formula; system; theory; remark; initial-state In 1s core-level binding energy shift relative to the In average in the defect-free film [eV]; change in the atom's initial-state In 1s binding energy on introducing the defect [eV]
amorphous InGaZnO4; "In atom (bonded to 6 O; 2.74 Å from the defect) at interstitial H (charge -1; as a hydroxyl; nearest metals In at 2.6 Å, Zn at 2.6 Å, Ga at 2.7 Å, In at 2.7 Å and In at 2.7 Å)"; r2SCAN meta-GGA; "not checked against measurements; a learned potential made the glass; metals trap two of the electrons, and in HSE06 such forms are almost never as stable as charge +1; without the cell's charged background, about 0.2 eV higher per unit of positive charge; with the core hole its sign may differ"; -0.11; 0.18
amorphous phase of In-Ga-Zn-O with 3:1:2 cation stoichiometry; "In atom (bonded to 6 O; 2.74 Å from the defect) at an O vacancy holding two H (charge +2; as one H on metal and a hydroxyl; the missing O was bonded to 2 In, 1 Ga and 1 Zn; nearest metals In at 2.0 Å, In at 2.2 Å, Ga at 2.2 Å, Zn at 2.9 Å and Ga at 3.4 Å)"; r2SCAN meta-GGA; "not checked against measurements; a learned potential made the glass; without the cell's charged background, about 0.2 eV higher per unit of positive charge; with the core hole its sign may differ"; -0.07; 0.37
amorphous phase of In-Ga-Zn-O with 2:1:3 cation stoichiometry; "In atom (bonded to 5 O; 3.95 Å from the defect) at an O vacancy (charge +2; the missing O was bonded to 1 In, 1 Ga and 2 Zn; nearest metals Zn at 1.8 Å, In at 2.1 Å, Zn at 2.5 Å, Ga at 2.7 Å and Zn at 3.1 Å)"; r2SCAN meta-GGA; "not checked against measurements; a learned potential made the glass; includes a lasting rearrangement of the glass; without the cell's charged background, about 0.2 eV higher per unit of positive charge; with the core hole its sign may differ"; 0.18; 0.40
In2O3 (amorphous); "In atom (bonded to 5 O; 3.10 Å from the defect) at interstitial H (charge -1; as H on metal; nearest metals In at 1.9 Å, In at 2.0 Å, In at 2.9 Å, In at 3.1 Å and In at 3.1 Å)"; r2SCAN meta-GGA; "not checked against measurements; a learned potential made the glass; usually not the lowest form at this charge; without the cell's charged background, about 0.2 eV higher per unit of positive charge; with the core hole its sign may differ"; 0.74; 0.33
amorphous phase of In-Ga-Zn-O with 1:2:1 cation stoichiometry; "In atom (bonded to 6 O; 3.78 Å from the defect) at an O vacancy holding one H (charge -1; as H on metal; the missing O was bonded to 3 In and 1 Ga; nearest metals Ga at 2.3 Å, In at 2.3 Å, In at 2.4 Å, In at 2.5 Å and Zn at 3.1 Å)"; r2SCAN meta-GGA; "not checked against measurements; a learned potential made the glass; it may ionize in a larger cell; metals trap two of the electrons, and in HSE06 such forms are almost never as stable as charge +1; includes a lasting rearrangement of the glass; without the cell's charged background, about 0.2 eV higher per unit of positive charge; with the core hole its sign may differ"; 0.12; 0.43
amorphous phase of In-Ga-Zn-O with 2:1:1 cation stoichiometry; "In atom (bonded to 5 O; 3.18 Å from the defect) at an O vacancy (charge +2; the missing O was bonded to 2 In and 2 Zn; nearest metals Zn at 2.2 Å, Zn at 2.4 Å, In at 2.5 Å, In at 2.7 Å and Ga at 2.9 Å)"; r2SCAN meta-GGA; "not checked against measurements; a learned potential made the glass; includes a lasting rearrangement of the glass; without the cell's charged background, about 0.2 eV higher per unit of positive charge; with the core hole its sign may differ"; 0.49; 0.27
amorphous In-Ga oxide (In:Ga = 1:2); "In atom (bonded to 6 O; 2.55 Å from the defect) at interstitial H (charge +1; as a hydroxyl; nearest metals Ga at 2.3 Å, In at 2.5 Å, Ga at 2.7 Å, Ga at 2.8 Å and In at 3.1 Å)"; r2SCAN meta-GGA; "not checked against measurements; a learned potential made the glass; without the cell's charged background, about 0.2 eV higher per unit of positive charge; with the core hole its sign may differ"; 0.02; 0.23
amorphous In-Ga-Zn oxide (In:Ga:Zn = 4:2:3); "In atom (bonded to 5 O; 3.22 Å from the defect) at interstitial H (charge -1; as a hydroxyl; nearest metals In at 2.6 Å, In at 2.7 Å, In at 3.0 Å, Zn at 3.0 Å and In at 3.2 Å)"; r2SCAN meta-GGA; "not checked against measurements; a learned potential made the glass; metals trap two of the electrons, and in HSE06 such forms are almost never as stable as charge +1; without the cell's charged background, about 0.2 eV higher per unit of positive charge; with the core hole its sign may differ"; 0.23; 0.23
a-In-Zn-O (cation ratio In:Zn = 1:3); "In atom (bonded to 5 O; 2.90 Å from the defect) at interstitial H (charge -1; as H on metal; nearest metals Zn at 1.7 Å, Zn at 1.7 Å, Zn at 2.9 Å, In at 2.9 Å and Zn at 3.1 Å)"; r2SCAN meta-GGA; "not checked against measurements; a learned potential made the glass; usually not the lowest form at this charge; without the cell's charged background, about 0.2 eV higher per unit of positive charge; with the core hole its sign may differ"; -0.21; -0.41
amorphous In-Ga-Zn oxide (In:Ga:Zn = 5:1:6); "In atom (bonded to 5 O; 3.52 Å from the defect) at interstitial H (charge +1; as a hydroxyl; nearest metals Zn at 2.2 Å, Zn at 2.5 Å, In at 2.6 Å, In at 2.7 Å and Ga at 2.9 Å)"; r2SCAN meta-GGA; "not checked against measurements; a learned potential made the glass; without the cell's charged background, about 0.2 eV higher per unit of positive charge; with the core hole its sign may differ"; 0.32; 0.10
a-In-Ga-O (cation ratio In:Ga = 3:1); "In atom (bonded to 6 O; 3.62 Å from the defect) at an O vacancy holding one H (charge +1; as H on metal; the missing O was bonded to 3 In and 1 Ga; nearest metals Ga at 1.8 Å, In at 2.3 Å, In at 2.4 Å, In at 2.8 Å and In at 3.7 Å)"; r2SCAN meta-GGA; "not checked against measurements; a learned potential made the glass; without the cell's charged background, about 0.2 eV higher per unit of positive charge; with the core hole its sign may differ"; 0.14; 0.07
amorphous phase of In-Ga-Zn-O with 2:1:2 cation stoichiometry; "In atom (bonded to 6 O; 3.74 Å from the defect) at an O vacancy (charge +2; the missing O was bonded to 3 In and 1 Zn; nearest metals In at 2.1 Å, Zn at 2.1 Å, In at 2.3 Å, In at 2.7 Å and In at 3.3 Å)"; r2SCAN meta-GGA; "not checked against measurements; a learned potential made the glass; without the cell's charged background, about 0.2 eV higher per unit of positive charge; with the core hole its sign may differ"; 0.13; 0.20
amorphous phase of In-Ga-Zn-O with 10:1:1 cation stoichiometry; "In atom (bonded to 6 O; 2.76 Å from the defect) at interstitial H (charge -1; as H on metal; nearest metals In at 1.8 Å, In at 2.1 Å, In at 2.8 Å, In at 2.8 Å and In at 2.8 Å)"; r2SCAN meta-GGA; "not checked against measurements; a learned potential made the glass; usually not the lowest form at this charge; without the cell's charged background, about 0.2 eV higher per unit of positive charge; with the core hole its sign may differ"; -0.36; 0.19
amorphous In-Zn oxide (In:Zn = 1:1); "In atom (bonded to 5 O; 3.53 Å from the defect) at an O vacancy holding one H (charge +1; as H on metal; the missing O was bonded to 1 In and 3 Zn; nearest metals Zn at 1.7 Å, In at 2.2 Å, Zn at 2.4 Å, Zn at 2.5 Å and In at 3.3 Å)"; r2SCAN meta-GGA; "not checked against measurements; a learned potential made the glass; without the cell's charged background, about 0.2 eV higher per unit of positive charge; with the core hole its sign may differ"; -0.32; -0.08
a-In-Ga-O (cation ratio In:Ga = 1:1); "In atom (with a share of the trapped electrons; neighbours O at 2.08, 2.10 and 2.10 Å; nearest metal In at 2.83 Å; 3.16 Å from the defect) at an O vacancy holding one H (charge -1; as H on metal; the missing O was bonded to 2 In and 1 Ga; nearest metals Ga at 1.7 Å, In at 2.3 Å, In at 2.4 Å, Ga at 3.1 Å and In at 3.2 Å)"; r2SCAN meta-GGA; "not checked against measurements; a learned potential made the glass; metals trap two of the electrons, and in HSE06 such forms are almost never as stable as charge +1; without the cell's charged background, about 0.2 eV higher per unit of positive charge; with the core hole its sign may differ"; 0.22; 0.13
a-In-Zn-O (cation ratio In:Zn = 2:1); "In atom (bonded to 5 O; 3.17 Å from the defect) at an O vacancy (charge +2; the missing O was bonded to 3 In and 1 Zn; nearest metals Zn at 1.9 Å, In at 2.3 Å, In at 2.6 Å, In at 2.7 Å and In at 3.2 Å)"; r2SCAN meta-GGA; "not checked against measurements; a learned potential made the glass; without the cell's charged background, about 0.2 eV higher per unit of positive charge; with the core hole its sign may differ"; 0.06; 0.15